Compound & Symmetry & Case & Method & Remark & A_iso(²⁹Si) [MHz] & ²⁹Si dipolar hyperfine coupling T (A∥ = a_iso + 2T) [MHz] \\
\hline
diamond cubic Si & Fd-3m & Al on Si's site next to interstitial Fe, charge +1, spin 2, about Cs symmetry, nucleus: Si with 3 Si at 2.35 to 2.40 Å, 1 Al at 2.51 Å and 1 Fe at 2.61 Å, 2.61 Å from the atom with the most spin, mean of 2 alike & DD-PBE0 on HSE06 geometries & the isotropic part lacks core polarization & -8.33 & -3.49 \\
beta-SiC & - & N interstitial defect (N_i), 3C polytype, charge 0, spin 1/2, about C2v symmetry, nucleus: Si with 4 C at 1.79 to 1.90 Å, 1.79 Å from the atom with the most spin, mean of 2 alike & PBEsol on HSE06 geometries & the isotropic part lacks core polarization & 27.8 & 0.70 \\